At the HISS level, Ta_Ti[0] in Ti2Ta5Nb [#139] (simulation box of 32 atoms) shows an average DOS within approximately ±0.4 eV of the Fermi level of 1.156 states/eV per atom.
At the DFT (PBEsol) level, vanadium replacing Ru (site 1 of 2) in PbSnRu2O6 [#146] (site fraction 1/6) shows an average DOS within approximately ±0.4 eV of the Fermi level of 0.594 states/eV per atom, a spin polarization ratio near the Fermi energy of -6.75 %, a total magnetic moment per cell of 1.055 μB and a max. atomic spin moment ms of 0.390 μB.